Simulation summary

HSE gives the La-Lu pair (La_Hf–Lu_Hf) in monoclinic HfO2 (charge -1, spin 1/2, about C1 symmetry, nucleus: O with 1 O at 2.13 Å, 3 Hf at 2.19 to 2.21 Å and 1 Lu at 2.47 Å, 2.13 Å from the atom with the most spin) (remark: this charge is never the stable one) an isotropic hyperfine parameter a for ¹⁷O of -71.8 MHz, an anisotropic part b of the ¹⁷O hyperfine interaction (A∥ = a_iso + 2b) of -64.8 MHz, a ¹⁷O quadrupole coupling constant of -6.04 MHz, an EFG asymmetry (V_xx − V_yy)/V_zz of 0.19, a local spin population from Voronoi analysis of 0.394 electrons and a PAW-sphere s spin population of the atom of 0.011 electrons.
PBEsol on HSE06 geometries gives F on O's site next to F on O's site in alpha-Al2O3 (space group R-3c) (charge +1, spin 1/2, about C2 symmetry, nucleus: O with 4 Al at 1.80 to 1.99 Å, 1.8 Å from the atom with the most spin, mean of 2 alike, the lower in isotropic coupling's size of 2 such) (remark: this charge is never the stable one) an isotropic hyperfine parameter a for ¹⁷O of -12.5 MHz, an anisotropic part b of the ¹⁷O hyperfine interaction (A∥ = a_iso + 2b) of -0.90 MHz, a ¹⁷O quadrupole coupling constant of 2.05 MHz and a local spin population from Voronoi analysis of 0.005 electrons.